Computed values

At the HISS level, ordered BaIrAl₀.₅In₃.₅ (space group #10) shows a mean atomic volume of 24.5 Å3/atom.